formula  system  theory  remark  initial-state Bader charge of Ru (no core hole) [e]  Ru Bader charge (core-hole state, incl. hole charge) [e]
ruthenium (0001) bearing a complete H adlayer in the fcc positions  surface Ru atom (bonded to 4 H and 9 Ru, and to Si of the adsorbate; 0.3 Å above the adsorbate-free surface's top heavy atom; one of 2 alike) beside intact adsorbed SiH2(NEt2)2, areal coverage of 0.63 per square nanometer  r²SCAN on r²SCAN+rVV10 geometries  at best metastable, as a reacted form is lower  0.04  -0.26